Simulation summary

r2SCAN on HSE06 geometries predicts that the point defect Pd(Si) in β-silicon nitride (charge -1, spin 3/2, about Cs symmetry, nucleus: N with 3 Si at 1.72 to 1.73 Å, 4.49 Å from the atom with the most spin) (remark: the ground state is unsure) has a ¹⁴N quadrupole coupling constant e²qQ/h of -2.16 MHz and an atomic spin population (Voronoi partitioning) of 0.028 electrons. r2SCAN on HSE06 geometries predicts that C on N's site next to a vacancy of B in BN in F-43m (charge -1, spin 1/2, about Cs symmetry, nucleus: N with 4 B at 1.56 to 1.59 Å, 2.48 Å from the atom with the most spin, mean of 2 alike) has a ¹⁴N quadrupole coupling constant e²qQ/h of 0.06 MHz and an atomic spin population (Voronoi partitioning) of 0.033 electrons. r2SCAN on HSE06 geometries gives the point defect Mo(i) in hexagonal gallium nitride (charge +2, spin 1, about Cs symmetry, nucleus: N with 4 Ga at 1.99 to 2.06 Å and 1 Mo at 2.25 Å, 2.25 Å from the atom with the most spin, mean of 2 alike) a ¹⁴N quadrupole coupling constant e²qQ/h of -0.57 MHz and an atomic spin population (Voronoi partitioning) of 0.062 electrons. r2SCAN on HSE06 geometries gives Be on Al's site next to Zr on Al's site in wurtzite AlN in P63mc (charge +1, spin 1/2, about C1 symmetry, nucleus: N with 3 Al at 1.88 to 1.89 Å, with the most spin) a ¹⁴N quadrupole coupling constant e²qQ/h of 5.41 MHz and an atomic spin population (Voronoi partitioning) of 0.732 electrons. PBEsol on HSE06 geometries gives the N(O)-C(O) associate in o-hafnium oxide in Pca21, No. 29 (charge 0, spin 1/2, on the O site with 4 Hf at a mean 2.18 Å and the O site with 4 Hf at a mean 2.18 Å, about C1 symmetry, nucleus: N with 1 C at 1.45 Å and 4 Hf at 2.13 to 2.53 Å, part of the defect, 1.45 Å from the atom with the most spin) (remark: the electron may be partly the host's own; the sign means little, as η is near 1) a ¹⁴N quadrupole coupling constant e²qQ/h of -2.66 MHz.